First-principles data

According to PBEsol, Fe7Ni (Fm-3m) (remark: not the ground state; doubtful) has a compression modulus of 226 GPa. At the PBEsol+D3(BJ) level, an ultrathin sheet of SnZnSe2 (biaxially strained in plane by +2.4%) (remark: doubtful) shows an ionisation energy of 5.27 eV. At the PBEsol level, Sr3TiFe2O9 (P4/mmm) shows a ΔEf of -2.49 eV/atom. At the MACE-MPA-0 (machine-learned potential) level, Ru3Ag2Co2 (C2/m) shows a ΔEf of 0.40 eV/atom.